Calculated properties

| crystal | case | theory | remark | result |
|---|---|---|---|---|
| reaction Rh(hfac)(CO)2* → Rh(CO)2* + hfac* on Rh(211) precovered with 10.1 H per nm² | 1.78 nm² cell, hfac: hexafluoroacetylacetonate | harmonic transition-state theory on optB88-vdW//rev-vdW-DF2 | the same calculation in rev-vdW-DF2 missed its lab check on clean surfaces' barriers; the barrier may be far too high, as the path may not begin at the reactant's lowest pose; DFT didn't follow the whole path; may be too fast, as any rise to the separated fragments isn't counted | log₁₀ of the forward rate constant kf (s⁻¹) at 200 °C 2.7; log₁₀ of the forward rate constant kf (s⁻¹) at 300 °C 4.7; log₁₀ of the forward rate constant kf (s⁻¹) at 400 °C 6.0; base-10 logarithm of the reaction probability per incident gas molecule at 300 °C, if not blocked by the layer 0.0 |
| Ir(CH2CH)(C2H4)* → Ir(CH2CH)* + C2H4* on Ir(100) | - | harmonic transition-state theory on optB88-vdW//rev-vdW-DF2 | the same calculation in rev-vdW-DF2 missed its lab check on barriers; the saddle is mainly another motion than the bond's breaking | log₁₀ of the forward rate constant kf (s⁻¹) at 200 °C 4.2; log₁₀ of the forward rate constant kf (s⁻¹) at 300 °C 5.5; log₁₀ of the forward rate constant kf (s⁻¹) at 400 °C 6.4; common logarithm of the rate constant of the back reaction in s⁻¹ per site, at 300 °C and unit coverages 8.1 |
| surface reaction HCHO_ads → HCO_ads + H_ads on Ru(0001) with 2.9 × 10¹⁴ cm⁻² of preadsorbed CH2CHCH2 | slab cell with a surface area of 1.02 nm² | harmonic transition-state theory on RPBE//rev-vdW-DF2 | - | log₁₀ of the forward rate constant kf (s⁻¹) at 200 °C 11.9; log₁₀ of the forward rate constant kf (s⁻¹) at 300 °C 12.2; log₁₀ of the forward rate constant kf (s⁻¹) at 400 °C 12.3 |